First-principles data

Calculations on a single GaSe-type AlSe layer on a single HfSe2 layer in parallel orientation and AbC BccB registry (stacking listed bottom to top, anions in uppercase, layers strained to a common in-plane lattice constant) with rev-vdW-DF2 (remark: not checked against measurements) yield an electrostatic potential offset between vacuum plateaus (top minus bottom) of 31.7 mV, an interlayer shear mode frequency in the rigid-layer approximation of 11.4 cm-1 and an interlayer breathing frequency ωLB in the rigid-layer model of 29.0 cm-1.
Calculations on a bilayer of HfSSe (S-Hf-Se from the bottom) on HfSe2 midway between AbC AcB and AbC BaC stacking (sites lettered from the bottom, anions in capitals, strained to a common lattice) with optB86b-vdW (remark: not checked against measurements) yield an electrostatic potential offset between vacuum plateaus (top minus bottom) of -18.7 mV.
Calculations on a bilayer of GaSe-type Ga2SSe (Se-Ga-Ga-S from the bottom) on GaSe in AbbA CbbC stacking (sites lettered from the bottom, anions in capitals, strained to a common lattice) with rev-vdW-DF2 (remark: not checked against measurements) yield an electrostatic potential offset between vacuum plateaus (top minus bottom) of -264.6 mV, an interlayer shear mode frequency in the rigid-layer approximation of 13.9 cm-1 and an interlayer breathing frequency ωLB in the rigid-layer model of 25.0 cm-1.
Calculations on an antiparallel bilayer of GaSe-type InS on ZrSe2 midway between AbC AccA and AbC BaaB stacking (stacking listed bottom to top, anions in uppercase, layers strained to a common in-plane lattice constant) with HSE06-D3(BJ) on r2SCAN+rVV10 geometries (remark: not checked against measurements) yield an electrostatic potential offset between vacuum plateaus (top minus bottom) of -14.5 mV.
With HSE06-D3(BJ) on r2SCAN+rVV10 geometries, we obtain for parallel bilayer of ZnBr2 in the CdI2 structure on ZrS2, stacking AbC–AbC (stacking listed bottom to top, anions in uppercase, layers strained to a common in-plane lattice constant) (remark: not checked against measurements) an electrostatic potential offset between vacuum plateaus (top minus bottom) of 58.3 mV.
With optB86b-vdW, we obtain for a bilayer of PtSSe (Se-Pt-S from the bottom) on GaS midway between AbbA BcA and AbbA CaB stacking (stacking listed bottom to top, anions in uppercase, layers strained to a common in-plane lattice constant) (remark: not checked against measurements) an electrostatic potential offset between vacuum plateaus (top minus bottom) of -814.3 mV.
Calculations on a PtSSe/PtSe2 van der Waals bilayer midway between AbC AbC and AbC BcA stacking, upper PtSSe layer with S facing PtSe2, Se facing vacuum and Pt in between (stacking listed bottom to top, anions in uppercase, layers strained to a common in-plane lattice constant) with HSE06-D3(BJ) on r2SCAN+rVV10 geometries (remark: not checked against measurements) yield an electrostatic potential offset between vacuum plateaus (top minus bottom) of 647.9 mV.
With optB86b-vdW, we obtain for a bilayer of HfSSe (S-Hf-Se from the bottom) in AbC AbC stacking (registry given bottom first, anions in caps) (remark: not checked against measurements) an electrostatic potential offset between vacuum plateaus (top minus bottom) of -2.7 mV, an interlayer shear mode frequency in the rigid-layer approximation of 15.8 cm-1 and an interlayer breathing frequency ωLB in the rigid-layer model of 29.8 cm-1.
Calculations on a 6-layer WSe2 stack with AbA CaC AbA BcB CaC AbA stacking (registry given bottom first, anions in caps) with HSE06-D3(BJ) on r2SCAN+rVV10 geometries (remark: not checked against measurements) yield an electrostatic potential offset between vacuum plateaus (top minus bottom) of -138.3 mV and an out-of-plane 2D polarization (positive upward) of -1.225 pC/m.
With rev-vdW-DF2, we obtain for a bilayer of GaSe-type GaInSe2 (Se-Ga-In-Se from the bottom) in AbbA BaaB stacking (registry given bottom first, anions in caps) (remark: not checked against measurements) an electrostatic potential offset between vacuum plateaus (top minus bottom) of -374.2 mV, an interlayer shear mode frequency in the rigid-layer approximation of 11.8 cm-1 and an interlayer breathing frequency ωLB in the rigid-layer model of 24.5 cm-1.
With rev-vdW-DF2, we obtain for a parallel bilayer of H-WTe2 on PtS2 in AbC CaC stacking (sites lettered from the bottom, anions in capitals, strained to a common lattice) (remark: not checked against measurements) an electrostatic potential offset between vacuum plateaus (top minus bottom) of 186.8 mV.